Task: estimate the PBEsol ΔSCF on r2SCAN+rVV10 geometries result for a Mo atom (in Cl2MoO; bonded to O and 2 Cl, and to 2 Rh of the surface) of reacted MoOCl4 (split into Cl2MoO (on Rh) and 2 × Cl (on Rh)) on bare Rh(111) surface (surface coverage 1.01 nm⁻²) (remark: not checked against measurements; other products may be lower; less sure for a transition metal in a compound).
Answer: Mo 3d5/2 CLS after adding the surface's pre-adsorption work function (ref. Mo bonded to O and 4 Cl in MoOCl4 gas) -5.08 eV

Q: What does HSE06 ΔSCF on r2SCAN+rVV10 geometries give for a Mo atom (in F5Mo; bonded to 5 F, and to O of the surface) of reacted MoF6 (split into F5Mo (on O) and F (on Hf)) on monoclinic HfO2(001) after amination, with bridge-bonded NH2 at 3.8 nm⁻² and bridge-bonded OH at 3.8 nm⁻² (surface coverage 0.95 nm⁻²) (remark: not checked against measurements; the surface is metastable, as it has a lower form; other products may be lower; less sure, as electrons probably drifted into a level that the hole pulls down; less sure for a transition metal in a compound)?
A: The molybdenum 3d5/2 core-electron binding energy shift (ΔCEBE) from Mo bonded to 6 F in gaseous MoF6 is -5.17 eV.

Q: What does r2SCAN ΔSCF on r2SCAN+rVV10 geometries give for a Mo atom (bonded to 3 C, and to O and 3 Ru of the surface) of intact adsorbed Mo(C6H6)2 on Ru(0001), with a quarter layer of O in hcp hollows (2×2) (coverage 0.99 per nm²) (remark: not checked against measurements; partly dissociated, with a bond stretched by over 18%; at best metastable, as a reacted form is lower; a bond of the surface opens; less sure for a transition metal in a compound)?
A: The EB(Mo 3d5/2) + Φ(adsorbate-free surface) − EB(Mo 3d5/2 of Mo bonded to 12 C in gas-phase Mo(C6H6)2) is 0.87 eV, the initial-state Mo 3d5/2 binding energy shift (vs. Mo bound to 12 C in gaseous Mo(C6H6)2, work function of the adsorbate-free surface added) is 3.75 eV and the final-state (FS) term of the Mo 3d5/2 CLS (ref. Mo bound to 12 C in Mo(C6H6)2 gas, adsorbate-free surface WF added) is -2.88 eV.

Q: What does HSE06 ΔSCF on r2SCAN+rVV10 geometries give for a Mo atom (bonded to O and 4 Cl, and to O of the surface) of intact adsorbed MoOCl4 on hydroxylated anatase TiO2(001) surface (4.7 terminal OH/nm²) (surface coverage 0.78 nm⁻²) (remark: not checked against measurements; the real surface's full reconstruction is left out; less sure, as electrons probably drifted into a level that the hole pulls down; less sure for a transition metal in a compound)?
A: The Mo 3d5/2 core-level shift relative to Mo bonded to O and 4 Cl in gas-phase MoOCl4 is -1.24 eV.

Q: What does RPBE ΔSCF on r2SCAN+rVV10 geometries give for a Mo atom (bonded to 8 C, and to 4 W of the surface) of intact adsorbed Mo(C6H6)2 on bare W(110) surface (surface coverage 0.88 nm⁻²) (remark: not checked against measurements; partly dissociated, with a bond stretched by over 18%; less sure for a transition metal in a compound)?
A: The EB(Mo 3d5/2) + Φ(adsorbate-free surface) − EB(Mo 3d5/2 of Mo bonded to 12 C in gas-phase Mo(C6H6)2) is 0.02 eV.

Q: What does r2SCAN ΔSCF on r2SCAN+rVV10 geometries give for a surface Mo atom (bonded to 10 Mo, and to 2 C and Ru of the adsorbate; 0.1 Å above the adsorbate-free surface's top heavy atom) beside intact adsorbed (benzene)(1,3-cyclohexadiene)ruthenium on bare Mo(110) (coverage 0.89 per nm²) (remark: its lab check passed, but had no case like this; partly dissociated, with a bond stretched by over 18%)?
A: The binding energy offset of the molybdenum 3d5/2 photoemission peak from the substrate's own peak is -0.10 eV, the initial-state Mo 3d5/2 chemical shift referenced to the substrate signal is 0.00 eV and the Mo 3d5/2 core-level shift from the substrate line (final-state part only) is -0.10 eV.